At the r2SCAN+rVV10 level, the reaction [C2H4S2]H* + Hf(NMe2)4 → [C2H4S2]Hf(NMe2)3* + HNMe2 (Hf(NMe2)4 = tetrakis(dimethylamido)hafnium) at a full inhibitor layer of 1,2-ethanedithiol (bound by ethanedithiol + OH* → C2H5S2* + H2O; 3.3 per nm²) on amorphous HfO2 film surface with an areal OH density of 6.7/nm² (supercell area of 1.19 nm²) (remark: one patch of a glass that a learned potential made) shows a partial charge of the reacting S atom at the transition state from Bader analysis of -0.40 e, a partial charge of the reacting H atom at the transition state from Bader analysis of 0.23 e, a partial charge of the reacting Hf atom at the transition state from Bader analysis of 2.43 e and a partial charge of the reacting N atom at the transition state from Bader analysis of -1.22 e.
At the transition-state theory on rev-vdW-DF2//r2SCAN+rVV10 level, the reaction HfCl4 → HfCl3* + Cl* at a full inhibitor layer of pinacolborane (bound by HBpin → BC6H12O2* + ½ H2; 2.7 per nm²), less one molecule per cell, on clean Cu(111) surface (lateral cell area 1.48 nm², under 10 Pa of gas) (remark: not checked against measurements; an unconfirmed saddle; the inhibitors move aside, over an unknown barrier; with estimated vibrations) shows an Arrhenius activation energy of the reaction from the adsorbed state at 250 °C of 0.28 eV, a log10 of the rate constant from the adsorbed state in s⁻¹ at 250 °C of 10.4, a log10 of the rate constant of the reverse reaction in s⁻¹ at 250 °C of 7.3 and a log10 of the forward rate per site in s⁻¹ at 250 °C, ignoring the reverse reaction of 4.1.
At the transition-state theory on r2SCAN+rVV10 level, the reaction [C6H6N]* + MoO2Cl2 → Cl* + [C6H6N]MoO2Cl at a full inhibitor layer of aniline (bound by aniline → C6H6N* + ½ H2; 3.9 per nm²) on Mo(110), with half a layer of O in threefold hollows (2×1) (1.82 nm² cell, gas at 10 Pa) (remark: not checked against measurements; from a constrained structure, not a true saddle; with estimated vibrations) shows an Arrhenius activation energy of the reaction from the adsorbed state at 400 °C of 1.52 eV, a log10 A (s⁻¹), reaction from the adsorbed state, 400 °C of 11.0, a log10 of the rate constant from the adsorbed state in s⁻¹ at 400 °C of -0.3, a log10 of the rate constant of the reverse reaction in s⁻¹ at 400 °C of 2.7 and a log10 of the reactive sticking coefficient at 400 °C of -13.6.
At the transition-state theory on ωB97M-V//r2SCAN+rVV10 level, HfCl4 adsorbed on β-Si3N4(0001) terminated with 6.0 Cl/nm² and 6.0 NH/nm² (lateral cell area 1.50 nm², under 10 Pa of gas) (remark: not checked against measurements) shows a log10(equilibrium coverage) of the molecularly adsorbed species at 250 °C, as a fraction of sites and with reactions neglected of -9.4.
At the transition-state theory on ωB97M-V//r2SCAN+rVV10 level, trimethylindium adsorbed on a full inhibitor layer of (dimethylamino)trimethylsilane (bound by SiMe3(NMe2) + H* → SiC3H9* + C2H7N; 2.7 per nm²) on amorphous Al2O3 film surface with an areal OH density of 7.2/nm² (lateral cell area 1.11 nm², under 10 Pa of gas) (remark: not checked against measurements; one patch of a glass that a learned potential made; the slab has a lower form; with estimated vibrations) shows a log10(equilibrium coverage) of the molecularly adsorbed species at 250 °C, as a fraction of sites and with reactions neglected of -6.3.
At the r2SCAN+rVV10 level, the reaction RuCpEt(CO)2 → C9H9O2Ru* + H* (by C-H scission, on the surface's metal atoms; RuCpEt(CO)2 = dicarbonyl(cyclopentadienyl)(ethyl)ruthenium) on clean c-TaN(100), distorted (supercell area of 1.54 nm²) (remark: not checked against measurements; a structure isn't fully relaxed; the ideal slab's distortion is peculiar to this cell) shows an energy of the adsorbed products relative to the separated reactants of -3.23 eV.
According to transition-state theory on rev-vdW-DF2//r2SCAN+rVV10, the reaction C7H18NO2Si* → C3H8N* + C4H10O2Si* at a full inhibitor layer of (3-aminopropyl)triethoxysilane (bound by APTES → SiC7H18NO2* + C2H5O*; 1.3 per nm²) on clean W(110) surface (supercell area of 1.48 nm²) (remark: r2SCAN+rVV10 missed its lab check on layers' densities and losses; the products may lie far above their lowest places; with estimated vibrations) has a log10 of the rate constant of the reverse reaction in s⁻¹ at 250 °C of 6.9.
According to r2SCAN+rVV10, the reaction Ru(EtCp)* + H2 → RuH* + EtCpH on amorphous MoO3 with 4.1 OH per nm² (a model of molybdenum's native oxide), carrying the product of O-H* + Ru(EtCp)2 → O-Ru(EtCp)* + EtCpH (supercell area of 1.46 nm²) (remark: not checked against measurements; from a constrained structure, not a true saddle; one patch of a glass that a learned potential made) has a saddle-point energy relative to the isolated reactants of -0.03 eV.